First-principles data

## HfZr5N6 (space group Pmmm), +1.8% shear strain between [010] and [100]
PET-OMat-S (machine-learned potential) results
energy relative to the unstrained cell: 1.229 meV/atom
shear stress: 1.817 GPa

## Nb3MoCo12 (space group P4/mmm), +2% biaxial strain in the (001) plane, other dimensions held
SevenNet-0 (machine-learned potential) results
energy relative to the unstrained cell: 12.96 meV/atom
mean in-plane stress, positive in tension: 8.113 GPa

## Cr2SbTe (space group P-6m2), +2.4% biaxial strain in the (0001) plane, other dimensions held
SevenNet-0 (machine-learned potential) results
energy relative to the unstrained cell: 7.856 meV/atom
mean in-plane stress, positive in tension: 2.339 GPa

## L21 InAg2La, biaxial ε∥ = +1.5%, (110) plane
MACE-MPA-0 (machine-learned potential) results
energy relative to the unstrained cell: 2.344 meV/atom
mean in-plane stress, positive in tension: 1.009 GPa

## trigonal Sn3SSe5 (space group P3m1), biaxial ε∥ = -1%, (0001) plane
PBE+D3(BJ) results
energy relative to the unstrained cell: 1.915 meV/atom
mean in-plane stress, positive in tension: -1.225 GPa

## monoclinic ordered Sc0.5Ga0.5N (space group C2/m), under biaxial strain of +3% in the (001) plane, other dimensions fixed
LDA results
energy relative to the unstrained cell: 28.65 meV/atom
mean in-plane stress, positive in tension: 13.95 GPa

## BaNi2PAs (space group P4mm), +1.6% uniaxial strain along [110]
MACE-MPA-0 (machine-learned potential) results
energy relative to the unstrained cell: 1.251 meV/atom
uniaxial stress, positive in tension: 1.294 GPa

## MoSeTe, 2D sheet, uniaxial strain εxx = -1.5%, x ∥ shortest lattice vector
PBE results
energy relative to the unstrained cell: 2.453 meV/atom
uniaxial stress, positive in tension: -1.465 N/m

## Ta2MoVC4 (space group R-3m), +1% biaxial strain in the (0001) plane
PET-OMAD-S (machine-learned potential) results
energy relative to the unstrained cell: 3.074 meV/atom
mean in-plane stress, positive in tension: 4.810 GPa

## monoclinic ordered Mg0.25Zn0.75O (space group Cm), biaxial ε∥ = -2.4%, (100) plane
rigid-ion Morse (force field) results
energy relative to the unstrained cell: 7.998 meV/atom
mean in-plane stress, positive in tension: -4.749 GPa

## wurtzite ZnS, biaxial ε∥ = -3.6%, (11-20) plane
revPBE results
energy relative to the unstrained cell: 21.70 meV/atom

## hexagonal WO3 (space group P6/mmm), [11-20]–[1-100] shear strain: +3%
PET-OMat-S (machine-learned potential) results
energy relative to the unstrained cell: 6.097 meV/atom
shear stress: 4.142 GPa

## monoclinic Si2CO6 (space group C2), +1% [010] uniaxial strain
SevenNet-l3i5 (machine-learned potential) results
energy relative to the unstrained cell: 0.409 meV/atom
uniaxial stress, positive in tension: 1.223 GPa

## Sn5S4Se (space group Immm), -1% biaxial strain in the (001) plane
PET-MAD-S 1.6 (machine-learned potential) results
energy relative to the unstrained cell: 1.626 meV/atom
mean in-plane stress, positive in tension: -1.010 GPa

## cubic Ag3LiCl4 (space group P-43m), biaxial ε∥ = -3%, (001) plane
PBE results
energy relative to the unstrained cell: 2.137 meV/atom
mean in-plane stress, positive in tension: -0.416 GPa

## GeSi3O8 (space group C2), -2.4% uniaxial strain along [010]
PBEsol results
energy relative to the unstrained cell: 1.611 meV/atom
uniaxial stress, positive in tension: -1.058 GPa

## TaP (space group I41md), -1.6% uniaxial strain along [100]
PET-OMAD-S (machine-learned potential) results
energy relative to the unstrained cell: 2.821 meV/atom
uniaxial stress, positive in tension: -3.718 GPa

## Mo6SnS8 (space group R-3), +0.8% uniaxial strain along [0001]
PBEsol results
energy relative to the unstrained cell: 0.600 meV/atom
uniaxial stress, positive in tension: 1.400 GPa

## rhombohedral WHfLi2O6 (space group R3), -1.5% [0001] uniaxial strain
SevenNet-0 (machine-learned potential) results
energy relative to the unstrained cell: 1.273 meV/atom
uniaxial stress, positive in tension: -2.443 GPa

## rhombohedral SnSi6C7 (space group R3m), biaxial ε∥ = +1%, (11-20) plane
MACE-MPA-0 (machine-learned potential) results
energy relative to the unstrained cell: 3.218 meV/atom
mean in-plane stress, positive in tension: 4.497 GPa

## orthorhombic AuAgTe (space group Cmcm), -4.5% [001] uniaxial strain, lateral dimensions fixed
PBE results
energy relative to the unstrained cell: 5.562 meV/atom
uniaxial stress, positive in tension: -1.675 GPa

## rock-salt HfN (space group Fm-3m), biaxial ε∥ = +3%, (001) plane
MACE-MPA-0 (machine-learned potential) results
energy relative to the unstrained cell: 32.10 meV/atom
mean in-plane stress, positive in tension: 13.71 GPa

## ZnTe, biaxial ε∥ = +1.5%, (001) plane
bond-order (force field) results
energy relative to the unstrained cell: 2.405 meV/atom
mean in-plane stress, positive in tension: 0.904 GPa

## trigonal Ga5InP5As (space group P3m1), +2% [0001] uniaxial strain, lateral dimensions fixed
GFN1-xTB (tight binding) results
energy relative to the unstrained cell: 3.788 meV/atom
uniaxial stress, positive in tension: 2.583 GPa